Simulation summary

optB86b-vdW on r2SCAN geometries gives Ge solute in tetragonal titanium trialuminide (TiAl<sub>3</sub>) (I4/mmm) (rich conditions defined by equilibrium with the elemental solids or by vacancy formation energies falling to zero, other intermetallic or compound phases disregarded) (remark: the same calculation in r2SCAN missed its lab check; this route is in doubt) an equilibrium activation energy for diffusion by the Al vacancy mechanism, relative to its most stable site (Ti-rich limit) of 2.63 eV and an equilibrium activation energy Q for diffusion via Al vacancies in the Al-rich limit, measured from its lowest-energy site of 3.17 eV.

optB86b-vdW on r2SCAN geometries gives Mn solute in cubic scandium trialuminide (Al<sub>3</sub>Sc) (Pm-3m) (rich conditions defined by equilibrium with the elemental solids or by vacancy formation energies falling to zero, other intermetallic or compound phases disregarded) (remark: the same calculation in r2SCAN missed its lab check) an equilibrium activation energy Q for diffusion via Al vacancies in the Al-rich limit, measured from its lowest-energy site of 3.19 eV and an equilibrium activation energy for diffusion by the Al vacancy mechanism, relative to its most stable site (Sc-rich limit) of 2.14 eV.